Calculated properties

compound	case	method	remark	magnitude of the vacuum potential step across the slab [eV]
m-Hf0.5Zr0.5O2 (110) slab in vacuum (P21/c, 8 cation layers)	Hf and Zr in alternate planes, with 3 × (O replaced by NH) on each face per 38 Å² cell	LDA on r2SCAN+rVV10 geometries	not checked against measurements; sensitive to the arrangement of H	0.00